Computed values

Task: estimate the r²SCAN+SOC result for a Mg dopant on a Ti site (Mg_Ti) in NiAs-type titanium monosulphide (1 in 18).
Answer: energy of substitution 0.94 eV

Task: estimate the rev-vdW-DF2 result for the (11-20) face of beta-niobium hemicarbide (10.8 Å film).
Answer: DOS within ~0.2 eV of E_F 0.678 states/eV per atom